Simulation summary

gas-phase oxidative addition of SiH4 to RhH(PF3)3 to form RhH2(SiH3)(PF3)3
functional: r2SCAN-D4//ωB97X-D3(BJ)
remark: the same calculation in ωB97M-V missed its lab check on transition metals' reaction enthalpies
enthalpy of reaction at 298 K: -98.5 kJ mol⁻¹

the gas-phase ligand exchange Al(CH3)2Cl + SiF4 → Al(CH3)ClF + SiF3CH3
functional: r2SCAN-D4//ωB97X-D3(BJ)
remark: not checked against measurements
enthalpy of reaction at 298 K: -56.4 kJ mol⁻¹

gas-phase metathesis (C5H5)2WH2 + SiCl4 → (C5H5)2WHCl + SiHCl3
functional: r2SCAN-D4//ωB97X-D3(BJ)
remark: not checked against measurements
enthalpy of reaction at 298 K: 22.1 kJ mol⁻¹

Hf(N(CH3)2)4 + SiH2Cl2 → Hf(N(CH3)2)3(SiHCl2) + HN(CH3)2 (silylation, gas phase)
functional: ωB97M-V//ωB97X-D3(BJ)
remark: not checked against measurements
enthalpy of reaction at 298 K: 63.3 kJ mol⁻¹
free enthalpy of reaction Δ_rG at 100 °C and 1 bar: 63.8 kJ mol⁻¹
free enthalpy of reaction Δ_rG at 200 °C and 1 bar: 63.8 kJ mol⁻¹
free enthalpy of reaction Δ_rG at 300 °C and 1 bar: 63.8 kJ mol⁻¹
free enthalpy of reaction Δ_rG at 400 °C and 1 bar: 63.8 kJ mol⁻¹

vapor-phase SiHCl insertion into a bond of AlH(CH3)2 producing AlH(SiHClCH3)(CH3)
functional: CCSD(T)//ωB97X-D3(BJ)
remark: an atom bridges the metal and another atom in the product
enthalpy of reaction at 298 K: -184.8 kJ mol⁻¹

VCl4 + CH3CH(CH3)OH → V(CH3CH(CH3)O)Cl3 + HCl (protonolysis, gas phase)
functional: PBE0-D3(BJ)//ωB97X-D3(BJ)
remark: the same calculation in ωB97M-V missed its lab check on transition metals' reaction enthalpies
enthalpy of reaction at 298 K: -25.4 kJ mol⁻¹

exchange reaction SiH(CH2CH3)2(CH3)(g) + Zn(C2H5)2(g) → SiH(CH2CH3)3(g) + Zn(C2H5)(CH3)(g)
functional: PBE0-D3(BJ)//ωB97X-D3(BJ)
remark: not checked against measurements
enthalpy of reaction at 298 K: -9.3 kJ mol⁻¹

gas-phase oxidative addition of H2S to RhCl(PF3) to form RhH(SH)Cl(PF3)
functional: r2SCAN-D4//ωB97X-D3(BJ)
remark: the same calculation in ωB97M-V missed its lab check on transition metals' reaction enthalpies
enthalpy of reaction at 298 K: -153.4 kJ mol⁻¹

gas-phase reaction Ta(CH3)(OH)2Cl2 + H2O → Ta(OH)3Cl2 + CH4
functional: ωB97M-V//ωB97X-D3(BJ)
remark: this method missed its lab check on transition metals' reaction enthalpies
enthalpy of reaction at 298 K: -141.3 kJ mol⁻¹
free enthalpy of reaction Δ_rG at 100 °C and 1 bar: -137.0 kJ mol⁻¹
free enthalpy of reaction Δ_rG at 200 °C and 1 bar: -135.8 kJ mol⁻¹
free enthalpy of reaction Δ_rG at 300 °C and 1 bar: -134.4 kJ mol⁻¹
free enthalpy of reaction Δ_rG at 400 °C and 1 bar: -133.0 kJ mol⁻¹

Ni(acac)2 + SiCl4 → Ni(acac)Cl + SiCl3OC(CH3)(CHC(CH3)(O)) (gas phase), acac: acetylacetonate
functional: PBE0-D3(BJ)//ωB97X-D3(BJ)
remark: not checked against measurements; a ground state's spin is unsure
enthalpy of reaction at 298 K: 48.7 kJ mol⁻¹

gas-phase reaction GeCl4 + CH3C(O)OH → GeCl3OC(CH3)(O) + HCl
functional: ωB97M-V//ωB97X-D3(BJ)
enthalpy of reaction at 298 K: 27.0 kJ mol⁻¹
free enthalpy of reaction Δ_rG at 100 °C and 1 bar: 31.9 kJ mol⁻¹
free enthalpy of reaction Δ_rG at 200 °C and 1 bar: 33.5 kJ mol⁻¹
free enthalpy of reaction Δ_rG at 300 °C and 1 bar: 35.1 kJ mol⁻¹
free enthalpy of reaction Δ_rG at 400 °C and 1 bar: 36.6 kJ mol⁻¹

gas-phase insertion Ni(tmeda)Cl2 + SiF2 → Ni(SiClF2)(tmeda)Cl, tmeda: tetramethylethylenediamine
functional: ωB97M-V//ωB97X-D3(BJ)
remark: this method missed its lab check on transition metals' reaction enthalpies
enthalpy of reaction at 298 K: -121.3 kJ mol⁻¹
free enthalpy of reaction Δ_rG at 100 °C and 1 bar: -46.2 kJ mol⁻¹
free enthalpy of reaction Δ_rG at 200 °C and 1 bar: -25.8 kJ mol⁻¹
free enthalpy of reaction Δ_rG at 300 °C and 1 bar: -5.5 kJ mol⁻¹
free enthalpy of reaction Δ_rG at 400 °C and 1 bar: 14.7 kJ mol⁻¹

gas-phase reaction TaH3(CH3O)2 + H2 → TaH4(CH3O) + CH3OH
functional: r2SCAN-D4//ωB97X-D3(BJ)
remark: the same calculation in ωB97M-V missed its lab check on transition metals' reaction enthalpies
enthalpy of reaction at 298 K: 207.3 kJ mol⁻¹

gas-phase abstraction TaH3Cp2 + F → TaH2Cp2 + HF
functional: r2SCAN-D4//ωB97X-D3(BJ)
remark: the same calculation in ωB97M-V missed its lab check on transition metals' reaction enthalpies; strong spin-orbit coupling is left out
enthalpy of reaction at 298 K: -295.2 kJ mol⁻¹

the gas-phase ligand exchange AlF3 + In(CH3)3 → Al(CH3)F2 + In(CH3)2F
functional: CCSD(T)//ωB97X-D3(BJ)
remark: not checked against measurements
enthalpy of reaction at 298 K: 54.8 kJ mol⁻¹

the gas-phase silylation Ti(CH3)Cl3 + SiHCl3 → Ti(SiCl3)(CH3)Cl2 + HCl
functional: r2SCAN-D4//ωB97X-D3(BJ)
remark: not checked against measurements
enthalpy of reaction at 298 K: 187.0 kJ mol⁻¹